Calculated properties

At the PBEsol (partly with r2SCAN force constants) + T-matrix and Boltzmann transport level, Cr at an interstitial site (Cr(i)) in 3C-SiC (F-43m) (1 × 10^20 defects per cm^3, each with charge +1 and 5 unpaired electrons, no phonon scattering by free carriers) (remark: the same calculation in r2SCAN missed its lab check on dopants that give free carriers; the defect's scattering is probably a little low; leaves out scattering by the defect's spin or reorientation) shows an average defect scattering rate of 2 THz phonons from the force-constant difference alone of 0.12 ns⁻¹, an average defect scattering rate of 3 THz phonons from the force-constant difference alone of 0.68 ns⁻¹, an average defect scattering rate of 4 THz phonons from the force-constant difference alone of 2.4 ns⁻¹, an average defect scattering rate of 6 THz phonons from the force-constant difference alone of 15 ns⁻¹, an average defect scattering rate of 8 THz phonons from the force-constant difference alone of 86 ns⁻¹ and an average defect scattering rate of 12 THz phonons from the force-constant difference alone of 150 ns⁻¹.

According to r2SCAN + T-matrix and Boltzmann transport, Ce on the Al site (Ce(Al)) in wurtzite AlN (neutral charge state, 1 unpaired electron, defect concentration 1 × 10²⁰ cm⁻³) (remark: this method missed its lab check; leaves out scattering by the defect's spin or reorientation) has an average defect scattering rate of 2 THz phonons from the force-constant difference alone of 1.2 ns⁻¹, an average defect scattering rate of 3 THz phonons from the force-constant difference alone of 8.4 ns⁻¹, an average defect scattering rate of 4 THz phonons from the force-constant difference alone of 51 ns⁻¹, an average defect scattering rate of 6 THz phonons from the force-constant difference alone of 210 ns⁻¹, an average defect scattering rate of 8 THz phonons from the force-constant difference alone of 110 ns⁻¹ and an average defect scattering rate of 12 THz phonons from the force-constant difference alone of 46 ns⁻¹.

At the r2SCAN + T-matrix and Boltzmann transport level, Cr on the In site (Cr(In)) in zinc-blende InAs (1 × 10^20 defects per cm^3, each with charge +1 and 2 unpaired electrons, no phonon scattering by free carriers) (remark: this method missed its lab check on dopants that give free carriers; the defect's scattering is probably a little low; leaves out scattering by the defect's spin or reorientation; the host's gap nearly or wholly closes in this functional) shows an average defect scattering rate of 0.5 THz phonons from the force-constant difference alone of 0.096 ns⁻¹, an average defect scattering rate of 1 THz phonons from the force-constant difference alone of 2.6 ns⁻¹, an average defect scattering rate of 1.5 THz phonons from the force-constant difference alone of 21 ns⁻¹ and an average defect scattering rate of 2 THz phonons from the force-constant difference alone of 51 ns⁻¹.

According to HSE06 (partly with r2SCAN force constants) + T-matrix and Boltzmann transport, Au on the Ga site (Au(Ga)) in ZB GaAs (1×10^20 uncharged defects per cm³, each with 2 unpaired electrons) (remark: the same calculation in r2SCAN missed its lab check; leaves out scattering by the defect's spin or reorientation; rough, as its electronic state depends on the k-points) has an average defect scattering rate of 0.5 THz phonons from the force-constant difference alone of 0.51 ns⁻¹, an average defect scattering rate of 1 THz phonons from the force-constant difference alone of 26 ns⁻¹, an average defect scattering rate of 1.5 THz phonons from the force-constant difference alone of 180 ns⁻¹, an average defect scattering rate of 2 THz phonons from the force-constant difference alone of 71 ns⁻¹, an average defect scattering rate of 3 THz phonons from the force-constant difference alone of 53 ns⁻¹ and an average defect scattering rate of 4 THz phonons from the force-constant difference alone of 7.0 ns⁻¹.

According to HSE06 (partly with r2SCAN force constants) + T-matrix and Boltzmann transport, Mg at an interstitial site (Mg(i)) in zincite (ZnO) (q = +2, n_def = 1 × 10²⁰ cm⁻³, no scattering by free carriers) (remark: the same calculation in r2SCAN missed its lab check on dopants that give free carriers; the defect's scattering is probably a little low; rough, as an atom is too loosely held to be harmonic) has an average defect scattering rate of 1.5 THz phonons from the force-constant difference alone of 5.3 ns⁻¹, an average defect scattering rate of 2 THz phonons from the force-constant difference alone of 11 ns⁻¹, an average defect scattering rate of 3 THz phonons from the force-constant difference alone of 97 ns⁻¹ and an average defect scattering rate of 4 THz phonons from the force-constant difference alone of 110 ns⁻¹.

At the r2SCAN + T-matrix and Boltzmann transport level, Mg at an interstitial site (Mg(i)) in rhombohedral ZnInGaO4 (R3m) (modeled as ordered, q = +2 defects at 1E20/cm³, no phonon scattering by electrons or holes) (remark: this method missed its lab check on dopants that give free carriers; the defect's scattering is probably a little low; the real, disordered material conducts heat much less well) shows an average defect scattering rate of 0.5 THz phonons from the force-constant difference alone of 0.034 ns⁻¹, an average defect scattering rate of 1 THz phonons from the force-constant difference alone of 0.52 ns⁻¹, an average defect scattering rate of 1.5 THz phonons from the force-constant difference alone of 3.5 ns⁻¹ and an average defect scattering rate of 2 THz phonons from the force-constant difference alone of 11 ns⁻¹.

According to PBEsol (partly with r2SCAN force constants) + T-matrix and Boltzmann transport, La on the Ga site (La(Ga)) in alpha-Ga2O3 (R-3c) (charge q = 0, with off-site relaxation of La, n_def = 1×10²⁰ cm⁻³) (remark: the same calculation in r2SCAN missed its lab check; the change in the bonds probably reaches beyond the atoms calculated) has an average defect scattering rate of 1.5 THz phonons from the force-constant difference alone of 1.1 ns⁻¹, an average defect scattering rate of 2 THz phonons from the force-constant difference alone of 4.3 ns⁻¹, an average defect scattering rate of 3 THz phonons from the force-constant difference alone of 63 ns⁻¹, an average defect scattering rate of 4 THz phonons from the force-constant difference alone of 89 ns⁻¹, an average defect scattering rate of 6 THz phonons from the force-constant difference alone of 65 ns⁻¹ and an average defect scattering rate of 8 THz phonons from the force-constant difference alone of 150 ns⁻¹.

According to PBEsol (partly with r2SCAN force constants) + T-matrix and Boltzmann transport, P at an interstitial site (P(i)) in wurtzite GaN (neutral charge state, 1 unpaired electron, defect concentration 1 × 10²⁰ cm⁻³) (remark: the same calculation in r2SCAN missed its lab check; leaves out scattering by the defect's spin or reorientation; from a small supercell, whose images affect the defect strongly) has an average defect scattering rate of 1 THz phonons from the force-constant difference alone of 0.22 ns⁻¹, an average defect scattering rate of 1.5 THz phonons from the force-constant difference alone of 1.3 ns⁻¹, an average defect scattering rate of 2 THz phonons from the force-constant difference alone of 5.4 ns⁻¹, an average defect scattering rate of 3 THz phonons from the force-constant difference alone of 64 ns⁻¹, an average defect scattering rate of 4 THz phonons from the force-constant difference alone of 120 ns⁻¹ and an average defect scattering rate of 6 THz phonons from the force-constant difference alone of 79 ns⁻¹.

At the PBEsol (partly with r2SCAN force constants) + T-matrix and Boltzmann transport level, interstitial Fe in monoclinic ZrO2 (P21/c) (charge +3, 3 unpaired electrons, no free-carrier scattering, 1e20 defects/cm³) (remark: the same calculation in r2SCAN missed its lab check on dopants that give free carriers; the defect's scattering is probably a little low; leaves out scattering by the defect's spin or reorientation; the host's anharmonic force constants fit less well than usual) shows an average defect scattering rate of 1.5 THz phonons from the force-constant difference alone of 5.1 ns⁻¹, an average defect scattering rate of 2 THz phonons from the force-constant difference alone of 14 ns⁻¹, an average defect scattering rate of 3 THz phonons from the force-constant difference alone of 58 ns⁻¹, an average defect scattering rate of 4 THz phonons from the force-constant difference alone of 120 ns⁻¹, an average defect scattering rate of 6 THz phonons from the force-constant difference alone of 160 ns⁻¹ and an average defect scattering rate of 8 THz phonons from the force-constant difference alone of 190 ns⁻¹.

According to r2SCAN + T-matrix and Boltzmann transport, Si at an interstitial site (Si(i)) in zinc-blende BN (q = +2, n_def = 1 × 10²⁰ cm⁻³, no scattering by free carriers) (remark: this method missed its lab check on dopants that give free carriers; the defect's scattering is probably a little low) has an average defect scattering rate of 3 THz phonons from the force-constant difference alone of 15 ns⁻¹, an average defect scattering rate of 4 THz phonons from the force-constant difference alone of 260 ns⁻¹, an average defect scattering rate of 6 THz phonons from the force-constant difference alone of 180 ns⁻¹, an average defect scattering rate of 8 THz phonons from the force-constant difference alone of 250 ns⁻¹, an average defect scattering rate of 12 THz phonons from the force-constant difference alone of 130 ns⁻¹ and an average defect scattering rate of 16 THz phonons from the force-constant difference alone of 170 ns⁻¹.

According to HSE06 (partly with r2SCAN force constants) + T-matrix and Boltzmann transport, Cu at an interstitial site (Cu(i)) in monoclinic HfO2 (P21/c) (q = +1, n_def = 1 × 10²⁰ cm⁻³, no scattering by free carriers) (remark: the same calculation in r2SCAN missed its lab check on dopants that give free carriers; the defect's scattering is probably a little low; the host's anharmonic force constants fit less well than usual; rough, as an atom is too loosely held to be harmonic) has an average defect scattering rate of 1.5 THz phonons from the force-constant difference alone of 1.8 ns⁻¹, an average defect scattering rate of 2 THz phonons from the force-constant difference alone of 16 ns⁻¹, an average defect scattering rate of 3 THz phonons from the force-constant difference alone of 47 ns⁻¹, an average defect scattering rate of 4 THz phonons from the force-constant difference alone of 42 ns⁻¹, an average defect scattering rate of 6 THz phonons from the force-constant difference alone of 70 ns⁻¹ and an average defect scattering rate of 8 THz phonons from the force-constant difference alone of 60 ns⁻¹.

At the PBEsol (partly with r2SCAN force constants) + T-matrix and Boltzmann transport level, F on the Se site (F(Se)) in zinc-blende ZnSe (1E20 defects/cm3 of charge +1, F relaxes away from the ideal site, phonon scattering by carriers not included) (remark: the same calculation in r2SCAN missed its lab check on dopants that give free carriers; the defect's scattering is probably a little low; rough, as a distortion around the defect is nearly unstable) shows an average defect scattering rate of 0.5 THz phonons from the force-constant difference alone of 0.78 ns⁻¹, an average defect scattering rate of 1 THz phonons from the force-constant difference alone of 91 ns⁻¹, an average defect scattering rate of 1.5 THz phonons from the force-constant difference alone of 65 ns⁻¹, an average defect scattering rate of 2 THz phonons from the force-constant difference alone of 54 ns⁻¹ and an average defect scattering rate of 3 THz phonons from the force-constant difference alone of 44 ns⁻¹.

At the r2SCAN + T-matrix and Boltzmann transport level, Ni at an interstitial site (Ni(i)) in zinc-blende InP (charge state +1, 1 unpaired electron, free-carrier scattering neglected, defect concentration 1 × 10²⁰ cm⁻³) (remark: this method missed its lab check on dopants that give free carriers; the defect's scattering is probably a little low; leaves out scattering by the defect's spin or reorientation) shows an average defect scattering rate of 0.5 THz phonons from the force-constant difference alone of 0.025 ns⁻¹, an average defect scattering rate of 1 THz phonons from the force-constant difference alone of 0.86 ns⁻¹, an average defect scattering rate of 1.5 THz phonons from the force-constant difference alone of 18 ns⁻¹, an average defect scattering rate of 2 THz phonons from the force-constant difference alone of 49 ns⁻¹ and an average defect scattering rate of 3 THz phonons from the force-constant difference alone of 37 ns⁻¹.

At the PBEsol (partly with r2SCAN force constants) + T-matrix and Boltzmann transport level, interstitial Cu in AlSb (F-43m) (charge +1, no free-carrier scattering, 1e20 defects/cm³) (remark: the same calculation in r2SCAN missed its lab check on dopants that give free carriers; the defect's scattering is probably a little low; rough, as an atom is too loosely held to be harmonic) shows an average defect scattering rate of 0.5 THz phonons from the force-constant difference alone of 0.014 ns⁻¹, an average defect scattering rate of 1 THz phonons from the force-constant difference alone of 0.45 ns⁻¹, an average defect scattering rate of 1.5 THz phonons from the force-constant difference alone of 18 ns⁻¹, an average defect scattering rate of 2 THz phonons from the force-constant difference alone of 39 ns⁻¹ and an average defect scattering rate of 3 THz phonons from the force-constant difference alone of 32 ns⁻¹.

According to r2SCAN + T-matrix and Boltzmann transport, Zn at an interstitial site (Zn(i)) in zinc-blende GaSb (uncharged defects, concentration 1×10^20 cm^-3) (remark: this method missed its lab check) has an average defect scattering rate of 0.5 THz phonons from the force-constant difference alone of 0.12 ns⁻¹, an average defect scattering rate of 1 THz phonons from the force-constant difference alone of 5.0 ns⁻¹, an average defect scattering rate of 1.5 THz phonons from the force-constant difference alone of 72 ns⁻¹, an average defect scattering rate of 2 THz phonons from the force-constant difference alone of 50 ns⁻¹ and an average defect scattering rate of 3 THz phonons from the force-constant difference alone of 11 ns⁻¹.